1. chalcopyrite BeGeAs2, (110) face: r²SCAN+rVV10 semilocal electron affinity 4.32 eV, semilocal ionisation energy 5.20 eV